{"formula": "4H-silicon carbide", "case": "Be replacing Si (Be_Si), 4H structure, h site of the Si sublattice, defect charge -2, 1 × 10^20 defects per cm³, scattering by free carriers omitted", "xc": "r2SCAN + T-matrix and Boltzmann transport", "remark": "this method missed its lab check on dopants that give free carriers; the defect's scattering is probably a little low; the change in the bonds probably reaches beyond the atoms calculated", "lattice thermal conductivity perpendicular to the c axis at 300 K [W/(m·K)]": 359, "phonon thermal conductivity parallel to the c-axis at T = 300 K [W/(m·K)]": 300}